Computed values

BaSnF4 [P4/nmm], sheet, 1 layer by PBE0@PBE => IP 6.75 eV